According to DFT-LDA, a bilayer of MoSSe (S-Mo-Se from the bottom) on MoSSe (Se-Mo-S from the bottom) sliding from AbA BcB to AbA CaC stacking (stacking written from the bottom layer up, anion sites capitalized) (remark: not checked against measurements; the LDA lacks long-range dispersion) has an interlayer binding energy of 13.43 meV/Å².
According to rev-vdW-DF2, a stack of α-In2Se3-type In2S3 (fourfold side up), α-In2Se3-type In2S3 (fourfold side down) and α-In2Se3-type In2S3 (fourfold side down) (bottom to top) in AcBbA BaAcB AbBcA stacking (stacking written from the bottom layer up, anion sites capitalized) (remark: not checked against measurements; rough, as the gap is nearly or fully closed) has an interlayer binding energy (per interface) of 16.05 meV/Å², an electrostatic potential step (vacuum above minus below) of -1009.8 mV and an out-of-plane 2D polarization (positive upward) of -8.941 pC/m.
At the r2SCAN+rVV10 level, 3-layer MoSe2 with AbA CaC AbA stacking (stacking written from the bottom layer up, anion sites capitalized) (remark: not checked against measurements) shows an interlayer binding energy (per interface) of 21.54 meV/Å².
At the rev-vdW-DF2 level, AP-stacked bilayer HfSe2 along the sliding path from AbC AcB to AbC BaC (under -2% biaxial strain, stacking listed bottom to top, anions in uppercase) (remark: not checked against measurements; rough, as the gap is nearly or fully closed; sensitive to the choice of valence shells) shows an interlayer binding energy of 19.49 meV/Å², a sliding barrier of 12.69 meV per unit cell, a sliding barrier per area of 1.094 meV/Å² and a peak interlayer shear stress of 259 MPa.
At the r2SCAN+rVV10 level, a stack of α-In2Se3 (fourfold side up), α-In2Se3 (fourfold side down) and α-In2Se3 (fourfold side down) (bottom to top) in AcBbA BcCaB CaAbC stacking (stacking written from the bottom layer up, anion sites capitalized) (remark: not checked against measurements; rough, as the gap is nearly or fully closed) shows an interlayer binding energy (per interface) of 15.58 meV/Å², an electrostatic potential step (vacuum above minus below) of -854.4 mV and an out-of-plane 2D polarization (positive upward) of -7.565 pC/m.
According to optB86b-vdW, an antiparallel bilayer of MgCl2 on H-MoTe2 sliding from AbA BaC to AbA CbA stacking (sites lettered from the bottom, anions in capitals, strained to a common lattice) (remark: not checked against measurements; sensitive to the choice of valence shells) has an interlayer binding energy (in AbA BaC stacking) of 18.15 meV/Å², a sliding barrier (out of AbA BaC stacking) of 12.62 meV per unit cell, a sliding barrier per area (out of AbA BaC stacking) of 1.155 meV/Å², a sliding barrier (out of AbA CbA stacking) of 6.45 meV per unit cell and a peak interlayer shear stress (out of AbA BaC stacking) of 256 MPa.
At the DFT-LDA level, an antiparallel bilayer of HfSe2 on GaSe sliding from AbbA BaC to AbbA CbA stacking (sites lettered from the bottom, anions in capitals, strained to a common lattice) (remark: not checked against measurements; the LDA lacks long-range dispersion) shows an interlayer binding energy (in AbbA CbA stacking) of 11.69 meV/Å².
At the r2SCAN+rVV10 level, a WS2 monolayer on a polar single-layer CuInP2S6 substrate (commensurate 2×2 on 1×1 cell with the polar layer strained, its dipole moment away from WS2, contact on the side without Cu) (remark: not checked against measurements) shows an interlayer binding energy of 15.49 meV/Å², an interlayer spacing between the facing atomic planes of 3.330 Å, an electrostatic potential step (vacuum above minus below) of -0.498 V and an electron transfer from the polar layer to WS2 of -0.07 ×10¹² cm⁻².
At the r2SCAN+rVV10 level, a 4-layer stack of MoS2 in AbA CaC AbA BcB stacking (sites lettered from the bottom, anions in capitals) (remark: not checked against measurements) shows an interlayer binding energy (per interface) of 22.04 meV/Å².
At the DFT-LDA level, a 4-layer stack of InSe in AbbA CaaC AccA CbbC stacking (sites lettered from the bottom, anions in capitals) (remark: not checked against measurements; the LDA lacks long-range dispersion) shows an interlayer binding energy (per interface) of 10.07 meV/Å².
At the r2SCAN+rVV10 level, a 5-layer stack of WSe2 in AbA BcB CbC BcB CbC stacking (stacking written from the bottom layer up, anion sites capitalized) (remark: not checked against measurements) shows an interlayer binding energy (per interface) of 22.37 meV/Å², an electrostatic potential step (vacuum above minus below) of -47.6 mV and an out-of-plane 2D polarization (positive upward) of -0.421 pC/m.
According to optB86b-vdW, the ML PtS2/ML Ga2S3 vdW heterostructure (Ga2S3 in the polar α-In2Se3 phase) (1×1/1×1 stacking, polar layer strained to match, polarization pointing toward PtS2 on its tetrahedral side) (remark: not checked against measurements) has an interlayer binding energy of 20.98 meV/Å², an interlayer spacing between the facing atomic planes of 2.960 Å and an electrostatic potential step (vacuum above minus below) of 1.231 V.
At the r2SCAN+rVV10 level, few-layer WS2 (5 layers, AbA BaB AcA BaB AbA stacking order) (stacking written from the bottom layer up, anion sites capitalized) (remark: not checked against measurements) shows an interlayer binding energy (per interface) of 22.52 meV/Å², an electrostatic potential step (vacuum above minus below) of 0.0 mV and an out-of-plane 2D polarization (positive upward) of 0.000 pC/m.
According to rev-vdW-DF2, the ML MoSe2/ML In2S3 vdW heterostructure (In2S3 in the polar α-In2Se3 phase) ((2×2)/(√3×√3)R30° supercell, polar layer strained to match, polarization pointing toward MoSe2 on its tetrahedral side) (remark: not checked against measurements) has an interlayer binding energy of 15.29 meV/Å² and an interlayer spacing between the facing atomic planes of 3.360 Å.
At the DFT-LDA level, a bilayer of WSSe (Se-W-S from the bottom) on MoSe2 sliding from AbA BcB to AbA CaC stacking (stacking order: bottom → top, anions: uppercase, in-plane lattices: strained to match) (remark: not checked against measurements; the LDA lacks long-range dispersion) shows an interlayer binding energy (in AbA CaC stacking) of 12.57 meV/Å².
At the rev-vdW-DF2 level, monolayer BN on a polar monolayer of α-In2Se3-type In2Te3 (√3×√3 on 1×1 cells, rotated by 30°, the polar layer strained to fit, the polar layer's dipole towards BN, which lies on its fourfold side) (remark: not checked against measurements) shows an interlayer binding energy of 13.82 meV/Å², an interlayer spacing between the facing atomic planes of 3.580 Å and an electrostatic potential step (vacuum above minus below) of 1.029 V.
At the optB86b-vdW level, a bilayer of α-In2Se3-type Ga2Se3 (fourfold side up) on α-In2Se3-type Ga2Se3 (fourfold side down) sliding from AbBcA BaCcB to AbBcA CbAaC stacking (stacking written from the bottom layer up, anion sites capitalized) (remark: not checked against measurements; sensitive to the choice of valence shells) shows an interlayer binding energy of 20.45 meV/Å² and a peak interlayer shear stress of 336 MPa.
According to DFT-LDA, 3L WSe2/MoSe2/WSe2 (AbA BcB CaC, bottom → top) (stacking order: bottom → top, anions: uppercase, in-plane lattices: strained to match) (remark: not checked against measurements; the LDA lacks long-range dispersion) has an interlayer binding energy (per interface) of 12.80 meV/Å².
At the DFT-LDA level, a parallel-stacked heterobilayer of PtS2 on GaS sliding from the AbbA BcA to the AbbA CaB configuration (stacking order: bottom → top, anions: uppercase, in-plane lattices: strained to match) (remark: not checked against measurements; the LDA lacks long-range dispersion) shows an interlayer binding energy (in AbbA BcA stacking) of 10.77 meV/Å².
At the DFT-LDA level, a bilayer of α-In2Se3-type Ga2S3 (fourfold side down) on α-In2Se3-type Ga2S3 (fourfold side up) sliding from AcBbA BaAcB to AcBbA CbBaC stacking (stacking written from the bottom layer up, anion sites capitalized) (remark: not checked against measurements; the LDA lacks long-range dispersion) shows an interlayer binding energy (in AcBbA CbBaC stacking) of 8.46 meV/Å².
At the DFT-LDA level, SnSe2 on ZrSe2 (antiparallel heterobilayer, AbC AcB → AbC BaC sliding) (stacking order: bottom → top, anions: uppercase, in-plane lattices: strained to match) (remark: not checked against measurements; the LDA lacks long-range dispersion) shows an interlayer binding energy (in AbC AcB stacking) of 13.49 meV/Å².
At the optB86b-vdW level, monolayer H-WTe2 on a polar monolayer of α-In2Se3 (2×2 on √3×√3 cells, rotated by 30°, the polar layer strained to fit, the polar layer's dipole away from H-WTe2, which lies on its sixfold side) (remark: not checked against measurements; rough, as the gap is nearly or fully closed) shows an interlayer binding energy of 19.73 meV/Å², an interlayer spacing between the facing atomic planes of 3.490 Å and an electrostatic potential step (vacuum above minus below) of -0.591 V.
According to r2SCAN+rVV10, a 4-layer stack of BN in Ab Ba Ac Ca stacking (stacking written from the bottom layer up, anion sites capitalized) (remark: not checked against measurements) has an interlayer binding energy (per interface) of 21.12 meV/Å², an electrostatic potential step (vacuum above minus below) of 124.3 mV and an out-of-plane 2D polarization (positive upward) of 1.101 pC/m.
According to optB86b-vdW, a bilayer of H-MoSTe (Te-Mo-S from the bottom) on WSe2 sliding from AbA BaB to AbA CbC stacking (sites lettered from the bottom, anions in capitals, strained to a common lattice) (remark: not checked against measurements; sensitive to the choice of valence shells) has an interlayer binding energy (in AbA BaB stacking) of 26.12 meV/Å², a sliding barrier (out of AbA BaB stacking) of 38.65 meV per unit cell, a sliding barrier per area (out of AbA BaB stacking) of 4.057 meV/Å², a sliding barrier (out of AbA CbC stacking) of 1.12 meV per unit cell and a peak interlayer shear stress (out of AbA BaB stacking) of 761 MPa.
According to rev-vdW-DF2, monolayer HfS2 on a polar monolayer of α-In2Se3-type Ga2S3 (1×1 on 1×1 cells, the polar layer strained to fit, the polar layer's dipole away from HfS2, which lies on its sixfold side) (remark: not checked against measurements) has an interlayer binding energy of 18.42 meV/Å², an interlayer spacing between the facing atomic planes of 2.970 Å and an electrostatic potential step (vacuum above minus below) of -1.377 V.
At the DFT-LDA level, a 3-layer stack of WSi2N4 in AbBcBbA BcCaCcB CaAbAaC stacking (stacking written from the bottom layer up, anion sites capitalized) (remark: not checked against measurements; the LDA lacks long-range dispersion) shows an interlayer binding energy (per interface) of 9.75 meV/Å².
At the r2SCAN+rVV10 level, a GaS monolayer on a polar single-layer CuInP2S6 substrate (GaS(√3×√3)/polar layer(1×1), interlayer twist 30°, polar layer strained to commensurability, its Cu side at the interface, its dipole toward the interface) (remark: not checked against measurements) shows an interlayer binding energy of 16.67 meV/Å², an interlayer spacing between the facing atomic planes of 3.170 Å, an electrostatic potential step (vacuum above minus below) of 0.573 V and an electron transfer from the polar layer to GaS of -0.49 ×10¹² cm⁻².